Computed values

compound	symmetry	case	theory	near-Fermi-level density of states (DOS, window half-width ≈ 0.4 eV) [states/eV per atom]
Pd3NiSn2Sb6	R-3	+1% biaxial strain in the (10-10) plane	BEEF-vdW	0.439